revPBE predicts that a 2D sheet of GeSSe (at the lattice parameters of SnSSe) has an electron affinity of 5.93 eV. HSE03 predicts that a sheet of PbSe has an electron affinity of 3.04 eV. PBE+D4 gives a 2D sheet of As4S3Se3 (+1% in-plane biaxial strain) (remark: doubtful) an electron affinity of 4.48 eV. PBEsol gives a 2D sheet of HfSn2S5Se (-2.4% in-plane biaxial strain) an electron affinity of 5.40 eV. r2SCAN gives a 2D sheet of Sb2SeTe2 (uniaxial strain ε_xx = +3%, x ∥ shortest lattice vector) an electron affinity of 4.58 eV. HSE06 gives a 2D sheet of WMoS4 (uniaxially strained in-plane by -0.75%, normal to a shortest lattice vector) an electron affinity of 4.03 eV. HSE03 predicts that a 2D sheet of HfSeTe has an electron affinity of 4.67 eV. PBE0@PBE predicts that a 2D sheet of BiOI (+3% uniaxial strain along the shortest lattice vector, other dimensions fixed) has an electron affinity of 4.26 eV. r2SCAN predicts that a 2D sheet of BiSbCl6 has an electron affinity of 4.14 eV. PBEsol gives a sheet of AlCl3 (+1% biaxial strain in its plane) an electron affinity of 2.34 eV. r2SCAN gives a 2D sheet of ZrSeTe (+3% in-plane biaxial strain) (remark: doubtful) an electron affinity of 4.86 eV. HSE06@PBE predicts that a sheet of Hf3Se5Te has an electron affinity of 4.51 eV.